Compound & Space group & Case & Method & Remark & Initial-state Zr 3d BE shift vs. pristine bulk (one atom, 2.7 Å from defect center) [eV] & Initial-state Hf 4f BE shift vs. pristine bulk (one atom, 2.9 Å from defect center) [eV] & Initial-state Zr 3d BE shift vs. pristine bulk (one atom, 3.2 Å from defect center) [eV] & Initial-state Zr 3d BE shift vs. pristine bulk (one atom, 4.2 Å from defect center) [eV] \\
\hline
HfZrO$_4$ & Pc & $\mathrm{Mg_{Hf}}$–$\mathrm{N_{O}}$, polar orthorhombic phase, Hf and Zr in alternate (001) planes, charge -1, on the O site with 2 Hf at 2.04 to 2.14 Å and 1 Zr at 2.17 Å & DFT-r2SCAN & such values missed their lab check, which had only other elements & -0.31 & -0.32 & -0.32 & -0.24 \\